Task: estimate the HSE06 + Boltzmann transport with a constant mean free path result for Lu3Cu4Si4 in Immm, No. 71 (r2SCAN structure, axes a < b < c) (remark: the same calculation in r2SCAN missed its lab check; a component's sign depends on the scattering that is assumed; so anisotropic that a polycrystal's value can lie far from the mean).
Answer: initial slope dρ_H/dB of the ordinary Hall resistivity for B ∥ a at 295 K (negative if electron-like) 4.29 ×10⁻¹⁰ m³/C, ordinary R_H at 295 K (H ∥ b, low-field limit, negative if electron-like) 3.25 ×10⁻¹⁰ m³/C, low-field ordinary Hall coeff. (295 K, B ∥ c, n-type negative) 10.8 ×10⁻¹⁰ m³/C and ordinary Hall effect (OHE) coefficient averaged over orientations at 295 K (weak field, negative for electrons) 6.12 ×10⁻¹⁰ m³/C

Q: What does LAK + Boltzmann transport with a constant mean free path give for Mg2Rh5GeB2 in P4/mbm (r2SCAN structure) (remark: the same calculation in r2SCAN missed its lab check)?
A: The initial slope dρ_H/dB of the ordinary Hall resistivity for B ∥ a at 295 K (negative if electron-like) is 11.2 ×10⁻¹⁰ m³/C, the low-field ordinary Hall coeff. (295 K, B ∥ c, n-type negative) is 9.49 ×10⁻¹⁰ m³/C and the ordinary Hall effect (OHE) coefficient averaged over orientations at 295 K (weak field, negative for electrons) is 10.6 ×10⁻¹⁰ m³/C.

Q: What does PBEsol + Boltzmann transport with a constant relaxation time give for CaSn in Cmcm, No. 63 (r2SCAN structure, axes c < a < b) (remark: the same calculation in r2SCAN missed its lab check on Hall coefficients for a constant mean free path; a component's sign depends on the scattering that is assumed)?
A: The initial slope dρ_H/dB of the ordinary Hall resistivity for B ∥ a at 295 K (negative if electron-like) is -8.01 ×10⁻¹⁰ m³/C, the ordinary R_H at 295 K (H ∥ b, low-field limit, negative if electron-like) is 4.84 ×10⁻¹⁰ m³/C, the low-field ordinary Hall coeff. (295 K, B ∥ c, n-type negative) is 1.21 ×10⁻¹⁰ m³/C and the ordinary Hall effect (OHE) coefficient averaged over orientations at 295 K (weak field, negative for electrons) is -0.652 ×10⁻¹⁰ m³/C.

Task: estimate the r2SCAN + Boltzmann transport with a constant relaxation time result for HfNiGa in P-62m (r2SCAN structure) (remark: this method missed its lab check on Hall coefficients for a constant mean free path; may not be converged; so anisotropic that a polycrystal's value can lie far from the mean; numerically unsure, as it hardly conducts in one direction).
Answer: initial slope dρ_H/dB of the ordinary Hall resistivity for B ∥ a at 295 K (negative if electron-like) 0.674 ×10⁻¹⁰ m³/C, low-field ordinary Hall coeff. (295 K, B ∥ c, n-type negative) 6.23 ×10⁻¹⁰ m³/C and ordinary Hall effect (OHE) coefficient averaged over orientations at 295 K (weak field, negative for electrons) 2.53 ×10⁻¹⁰ m³/C

Task: estimate the r2SCAN + spin-orbit coupling + Boltzmann transport with a constant relaxation time result for Nb5N6 in P6_3/mcm, No. 193 (r2SCAN structure) (remark: the same calculation in r2SCAN missed its lab check on Hall coefficients for a constant mean free path; a component's sign depends on the scattering that is assumed).
Answer: initial slope dρ_H/dB of the ordinary Hall resistivity for B ∥ a at 295 K (negative if electron-like) -7.13 ×10⁻¹⁰ m³/C, low-field ordinary Hall coeff. (295 K, B ∥ c, n-type negative) -2.29 ×10⁻¹⁰ m³/C and ordinary Hall effect (OHE) coefficient averaged over orientations at 295 K (weak field, negative for electrons) -5.52 ×10⁻¹⁰ m³/C

Task: estimate the r2SCAN + Boltzmann transport with electron-phonon scattering result for TaN in P-62m, No. 189 (remark: this method missed its lab check on Hall coefficients for a constant mean free path).
Answer: initial slope dρ_H/dB of the ordinary Hall resistivity for B ∥ a at 295 K (negative if electron-like) 4.66 ×10⁻¹⁰ m³/C, low-field ordinary Hall coeff. (295 K, B ∥ c, n-type negative) -5.29 ×10⁻¹⁰ m³/C, ordinary Hall effect (OHE) coefficient averaged over orientations at 295 K (weak field, negative for electrons) 1.34 ×10⁻¹⁰ m³/C and phonon-limited μ_H at 295 K (from directional averages) 12 cm²/(V s)

Task: estimate the r2SCAN + Boltzmann transport with a constant mean free path result for ScNi4As2 in P4_2/mnm, No. 136 (r2SCAN structure) (remark: this method missed its lab check; the mean Hall coefficient's sign depends on the scattering that is assumed; so anisotropic that a polycrystal's value can lie far from the mean).
Answer: initial slope dρ_H/dB of the ordinary Hall resistivity for B ∥ a at 295 K (negative if electron-like) -2.81 ×10⁻¹⁰ m³/C, low-field ordinary Hall coeff. (295 K, B ∥ c, n-type negative) -1.93 ×10⁻¹⁰ m³/C and ordinary Hall effect (OHE) coefficient averaged over orientations at 295 K (weak field, negative for electrons) -2.51 ×10⁻¹⁰ m³/C

Q: What does HSE06 + Boltzmann transport with a constant relaxation time give for La3V2N6 in I4/mmm, No. 139 (r2SCAN structure) (remark: the same calculation in r2SCAN missed its lab check on Hall coefficients for a constant mean free path; so anisotropic that a polycrystal's value can lie far from the mean; numerically unsure, as it hardly conducts in one direction)?
A: The initial slope dρ_H/dB of the ordinary Hall resistivity for B ∥ a at 295 K (negative if electron-like) is -4.35 ×10⁻¹⁰ m³/C, the low-field ordinary Hall coeff. (295 K, B ∥ c, n-type negative) is -9.39 ×10⁻¹⁰ m³/C and the ordinary Hall effect (OHE) coefficient averaged over orientations at 295 K (weak field, negative for electrons) is -6.03 ×10⁻¹⁰ m³/C.